Computed values

Crystal  Space group  Method  Density of states within about 0.4 eV of the Fermi level [states/eV per atom]  Spin polarisation near the Fermi level [%]  Largest spin moment on one atom [μB]
ScFe₅Ga₇  Cm  LDA  0.611  -20.47  2.413